Simulation summary

r2SCAN meta-GGA run on Cu (space group Fm-3m, #225), cleavage along a (111) plane doped with Be at Cu sites, 4.52 Be per nm² or 1 per 4 primitive cells of the plane, neutral cell, cut between atomic planes 2.06 Å apart (remark: not checked against measurements) finished: change in the rigid work of separation per Be atom (from the pure crystal's) = 0.15 eV, peak traction (in rigid separation) = 23.2 GPa, relative change in the peak traction (from the pure crystal's) = 4.1 %
RPBE on rescaled r2SCAN geometries run on Ru (space group P6_3/mmc, #194), cleavage along a (0001) plane doped with Be at Ru sites, 3.95 Be per nm² or 1 per 4 primitive cells of the plane, neutral cell, cut between atomic planes 2.13 Å apart (remark: not checked against measurements) finished: change in the rigid work of separation per Be atom (from the pure crystal's) = -0.73 eV, peak traction (in rigid separation, estimated at r2SCAN's peak opening) = 31.9 GPa, relative change in the peak traction (from the pure crystal's, estimated at r2SCAN's peak opening) = -8.6 %